Calculated properties

| Formula | Space group | Case | Functional | Result |
|---|---|---|---|---|
| FeO$_{6}$Sr$_{3}$Y | R$\bar{3}$c | (11$\bar{2}$0) facet, 2 Sr termination above 2 O | r²SCAN+U | outer atoms move out from slab middle (Sr) -0.23 Å |
| NiSi$_{2}$Tm | Cmcm | (131) facet, Ni termination above Si | r²SCAN | outer atoms move out from slab middle (Ni) -0.28 Å |
| Sc6SiS5 | C2/m | (010) surface, ending in Sc2S2 over Sc2SiS | r²SCAN | outer atoms move out from slab middle (Sc) -0.17 Å; outer atoms move out from slab middle (S) 0.06 Å |
| K2NaGaP2 | Ibam | (101) surface, ending in P over K2NaGa | r²SCAN+rVV10 | outer atoms move out from slab middle (P) -0.11 Å |
| VS | Cmcm | (021) surface, ending in half a plane of S over half a plane of V, half a plane of S and V | r²SCAN | outer atoms move out from slab middle (S) -0.01 Å |
| P$_{7}$Sr | P2$_{1}$/c | (10$\bar{2}$) facet, Sr termination above P | r²SCAN | outer atoms move out from slab middle (Sr) -0.25 Å |
| CaMnSn | P4/nmm | (001) facet, Ca termination above Sn | r²SCAN | outer atoms move out from slab middle (Ca) -0.11 Å |
| Al$_{4}$GeO$_{8}$ | C2/m | (71$\bar{1}$) facet, Al$_{4}$GeO$_{8}$ termination above Al$_{4}$GeO$_{8}$ | r²SCAN | outer atoms move out from slab middle (Ge) -0.14 Å |